At the r²SCAN ΔSCF on r²SCAN+rVV10 geometries level, a surface Ta atom (bonded to 5 N, and to N of the adsorbate; 0.6 Å below the adsorbate-free surface's top heavy atom) beside intact adsorbed NH3 on clean cubic TaN(100) in a distorted geometry (coverage 0.65 per nm²) (remark: its lab check passed, but had no case like this; the thin slab distorts; the surface is metastable, as it has a lower form; the slab is probably too thin, so it may be 0.4 eV off; its calibration, in a metal, may not carry over) shows a Ta 4f7/2 core-level binding energy (CLBE, Fermi-level reference, aligned to one measured peak) of 23.89 eV.